First-principles data

With r2SCAN with HSE06 band edges, we obtain for a S vacancy (V_{S}) in 15R-ZnS (position 3a, x/a = 0, y/b = 0, z/c = 0.58) a zero-phonon line (ZPL) for hole capture at q = +1 of 2.00 eV, a relaxation energy for hole capture in charge state +1 of 1.19 eV, a mean phonon energy Eph for capture of a hole by the +1 charge state of 17 meV, a lower bound on the HR factor for hole capture at charge +1 of 70.0, a classical hole capture barrier (q = +1) of 0.14 eV and a PL peak position for radiative hole capture by the +1 charge state of 0.81 eV.

With r2SCAN, we obtain for the Ce–Ni antisite pair in C15 CeNi2 (charge: 0) a ΔE for site exchange of a nearby atom pair of 1.52 eV.